Computed values

| Compound | System | Method | Remark | Energy relative to the polar orthorhombic Pca2_1 film [meV per formula unit] |
|---|---|---|---|---|
| Mg-substituted m-phase HfO₂ (P21/c) with a Mg cation fraction of 3.12% and a compensating O-vacancy fraction of 1.56% | clamped to the polar phase's (111) plane at 0% biaxial strain, in its own lowest orientation, one quasi-random Hf31MgO63 cell | r2SCAN meta-GGA | not checked against measurements; the monoclinic phase is strongly distorted | 23.7 |
| Ba-doped antipolar orthorhombic Pbca HfO₂ with 3.12% Ba on the cation sites and 1.56% charge-compensating O vacancies on the O sites | clamped to the polar phase's (001) plane at -1% biaxial strain, in its own lowest orientation, one quasi-random Hf31BaO63 cell | r²SCAN+rVV10 | not checked against measurements | -24.9 |